Simulation summary

* ordered Ca2Mg0.5Cd0.5P2 [Cm]: HSE calculated smallest direct gap 2.33 eV, ρ_calc 2.95 g cm⁻³, signed distance to the hull of all other phases (positive above) 0 meV/atom